DFT results

When a neutral N vacancy (site 5 of 5) in Ga3Al3N5P (Pm) (24-atom cell) is calculated with BEEF-vdW, the calculated HOMO-LUMO energy gap ΔEHL is 0.000 eV.

We ran SG4 on a neutral Sn vacancy (site 1 of 5) in Si7Ge2Sn5 (P1) (42-atom cell) and found that its calculated HOMO-LUMO energy gap ΔEHL is 0.000 eV.

We ran DD-r²SCANH on a neutral palladium-site vacancy (V_Pd) in ClF3K2Pd (Amm2, #38) (28 atoms/cell) and found that its calculated HOMO-LUMO energy gap ΔEHL is 2.846 eV, its M_tot per cell is 2 Bohr magnetons and its largest atomic spin magnetic moment is 0.604 Bohr magnetons.

When a neutral H vacancy (site 3 of 4) in H8CdCuO4Cl4 (P-1) (36-atom cell) is calculated with HSE06 hybrid DFT, the calculated HOMO-LUMO energy gap ΔEHL is 1.789 eV, the M_tot per cell is 1 Bohr magnetons and the largest atomic spin magnetic moment is 0.731 Bohr magnetons.

When RbVOBr4 (C2) is calculated with HSE06+D3(BJ), the calculated HOMO-LUMO energy gap ΔEHL is 1.945 eV.

When tin-site vanadium in wurtzite-stannite Ag2HgSe4Sn (1 out of 4) is calculated with WC, the calculated HOMO-LUMO energy gap ΔEHL is 0.000 eV.

We ran PBEsol+D3(BJ) on Sr substituting for Ca in Ca3Ag8 (Im-3m) (16.7% Sr) and found that its calculated HOMO-LUMO energy gap ΔEHL is 0.000 eV.

We ran HSE06 hybrid DFT on silver-site zinc (Zn_Ag) in AgAu3Cs4 (Pmm2, #25) (1 out of 4) and found that its calculated HOMO-LUMO energy gap ΔEHL is 0.000 eV.

When Rh substituting for Cu in CuInTe2 (I-42d) (1 in 8) is calculated with HSE06 hybrid DFT, the calculated HOMO-LUMO energy gap ΔEHL is 0.000 eV.

We ran r²SCAN50 on Si substituting for Al in SrAl2P2 (P63/mmc) (1 in 12) and found that its calculated HOMO-LUMO energy gap ΔEHL is 0.000 eV.

We ran evGW0@r²SCAN on a neutral aluminum-site vacancy (V_Al) (site 2 of 2) in Al4Mg2O18Si5 (Cccm, #66) (58 atoms/cell) and found that its calculated HOMO-LUMO energy gap ΔEHL is 3.018 eV.

We ran HSE06 hybrid DFT on AgCl6KRu (P312, #149) and found that its calculated HOMO-LUMO energy gap ΔEHL is 1.449 eV and its largest atomic spin magnetic moment is 1.515 Bohr magnetons.

We ran N12 on bismuth-site lead (Pb_Bi) in ordered BiSbSe0.5Te2.5 (C2/m, #12) (1 out of 6) and found that its calculated HOMO-LUMO energy gap ΔEHL is 0.000 eV.

When Ga4Al2N5P (Cm) is calculated with DFT-LDA, the calculated HOMO-LUMO energy gap ΔEHL is 0.054 eV.

When bismuth-site tin (Sn_Bi) in BiNaO6Ti2 (P4mm, #99) (1 out of 4) is calculated with DD-r²SCANH, the calculated HOMO-LUMO energy gap ΔEHL is 2.115 eV, the M_tot per cell is 1 Bohr magnetons and the largest atomic spin magnetic moment is 0.217 Bohr magnetons.

We ran DFT-LDA on a neutral phosphorus-site vacancy (V_P) in ordered In1.5Al0.5NP (Amm2, #38) (32 atoms/cell) and found that its calculated HOMO-LUMO energy gap ΔEHL is 0.000 eV.

We ran DD-PBE0 on a neutral lithium-on-zinc antisite defect (Li_Zn) in Li4N2Zn (R-3m, #166) (28 atoms/cell) and found that its calculated HOMO-LUMO energy gap ΔEHL is 0.000 eV.

When copper-site iron (Fe_Cu) (site 2 of 2) in Cu3PSe4 (Pmn2_1, #31) (1 out of 12) is calculated with SCAN+rVV10, the calculated HOMO-LUMO energy gap ΔEHL is 0.077 eV.

We ran r2SCAN meta-GGA on the neutral phosphorus self-interstitial (P_i) in AlIn2P3 (Pm, #6) (24 atoms/cell) (remark: doubtful: the moment doesn't fit the electron count, so bands are partly filled on this k-mesh) and found that its calculated HOMO-LUMO energy gap ΔEHL is 0.000 eV.

When Re substituting for Nb in GdNbO4 (C2/c) (25% Re) is calculated with HSE06 hybrid DFT, the calculated HOMO-LUMO energy gap ΔEHL is 2.272 eV, the M_tot per cell is 30 Bohr magnetons and the largest atomic spin magnetic moment is 6.952 Bohr magnetons.

When mercury-site indium (In_Hg) in ordered Hg0.5Mg0.5Se0.5Te0.5 (R3m, #160) (1 out of 7) is calculated with WC, the calculated HOMO-LUMO energy gap ΔEHL is 0.000 eV.

When Ga4Al4N7P (Pm) is calculated with PBEsol0, the calculated HOMO-LUMO energy gap ΔEHL is 1.363 eV.

We ran HSE06 hybrid DFT on a neutral Al vacancy (site 2 of 5) in InGaAl5P7 (R3m) (42-atom cell) and found that its calculated HOMO-LUMO energy gap ΔEHL is 0.000 eV.

When a neutral selenium-on-gallium antisite defect (Se_Ga) (site 1 of 4) in ordered GaTe0.25Se0.75 (P2_1/m, #11) (32 atoms/cell) is calculated with HSE06+D3(BJ), the calculated HOMO-LUMO energy gap ΔEHL is 0.722 eV, the M_tot per cell is 1 Bohr magnetons and the largest atomic spin magnetic moment is 0.391 Bohr magnetons.